According to LDA, Zr4PSe5 [C2/m] (ε_biax = +1.6% in the (001) plane) has an electronic density of states near the Fermi level (within about 0.2 eV) of 0.372 states/eV per atom.

At the PBEsol level, NiRu2FeLa2 [C2/m] shows an electronic density of states near the Fermi level (within about 0.2 eV) of 1.025 states/eV per atom, a spin polarisation of the electronic states near the Fermi level of -23.96 % and a highest spin magnetic moment among all atomic sites of 2.289 Bohr magnetons.

At the LDA level, GaTi5 [Cmmm] shows an electronic density of states near the Fermi level (within about 0.2 eV) of 1.318 states/eV per atom.

According to PBEsol, PtBa2O2F2 [I4/mmm] has an electronic density of states near the Fermi level (within about 0.2 eV) of 0.421 states/eV per atom.

At the r2SCAN+SOC level, RhCrNb2 [P4/mmm] shows an electronic density of states near the Fermi level (within about 0.2 eV) of 0.726 states/eV per atom.

According to WC, PtRhScLi [F-43m] has an electronic density of states near the Fermi level (within about 0.2 eV) of 0.322 states/eV per atom and an average electron speed at the Fermi level of 7.805 10⁵ m/s.

According to BLYP, Au6ZnGa [Cmmm] (+1.5% shear strain between [010] and [100]) has an electronic density of states near the Fermi level (within about 0.2 eV) of 0.288 states/eV per atom.

According to LAK, Ga2Ti5HfO2 [Amm2] has an electronic density of states near the Fermi level (within about 0.2 eV) of 0.586 states/eV per atom.

According to AM05, Cu4ZrCd [F-43m] has an electronic density of states near the Fermi level (within about 0.2 eV) of 0.224 states/eV per atom.

According to SCAN, W2MoC [Cmcm] has an electronic density of states near the Fermi level (within about 0.2 eV) of 0.517 states/eV per atom.

According to PBEsol, Pd3Pt2CoMn2 [Amm2] (cell parameters taken from Mn2CoPt2Ni3) has an electronic density of states near the Fermi level (within about 0.2 eV) of 1.067 states/eV per atom, a spin polarisation of the electronic states near the Fermi level of 42.31 % and a highest spin magnetic moment among all atomic sites of 3.131 Bohr magnetons.

According to r²SCAN, Nb2PdS6 [C2/m] has an electronic density of states near the Fermi level (within about 0.2 eV) of 0.139 states/eV per atom.